{"formula": "Zn5Cu2Ba", "sg": "Immm", "xc": "r²SCAN", "C_abs/V of a small sphere in water (400–700 nm) [μm²/μm³]": 19, "C_abs/V of a small sphere in water (700–1350 nm) [μm²/μm³]": 2.9}
{"formula": "Bi4Zn2Ba3", "sg": "C2/m", "xc": "r²SCAN+rVV10", "C_abs/V of a small sphere in water (400–700 nm) [μm²/μm³]": 9.6, "C_abs/V of a small sphere in water (700–1350 nm) [μm²/μm³]": 2.1}